We ran r2SCAN+rVV10 on MgGeAs$_2$ (I$\bar{4}$2d, No. 122) and found that its lattice contribution to the thermal conductivity along a at 300 K (Boltzmann transport, r2SCAN functional) is 14.24 W/m·K, its b-axis lattice thermal conductivity at 300 K from the Boltzmann transport equation with r2SCAN is 14.24 W/m·K, its lattice thermal conductivity κ$_L$ in the c direction at 300 K from the phonon BTE with the r2SCAN functional is 15.92 W/m·K, its Λ$_{50}$ at 300 K (phonon BTE, r2SCAN) is 168.5 nm, its lattice contribution to the thermal conductivity at 300 K (directional average, single isotope per element, r2SCAN + BTE) is 15.12 W/m·K and its four-phonon contribution to the total scattering rate of heat-carrying phonons at 300 K (BTE, r2SCAN) is 9.8 %.
When HfTe$_5$ (Cmcm, No. 63) is calculated with Meep, on r2SCAN, the wire-grid polarizer extinction ratio at 365 nm is 22.6 dB and the pass-axis transmittance of the wire grid at 365 nm is 66 %.
When Al2MoO6 (P42/mnm) is calculated with strained cells' stresses (r2SCAN+U), the longitudinal elastic modulus (AMSET input) is 417 GPa.
We ran HSE06 hybrid DFT on BaY2F8 (C2/m) (temperature: 300) and found that its c-axis lattice thermal conductivity at 300 K from the Boltzmann transport equation with HSE06 is 2.56 W/m·K. Measurements on BaY2F8 (C2/m) find a thermal conductivity of 3.5 W/(m K) (monoclinic, 300 K).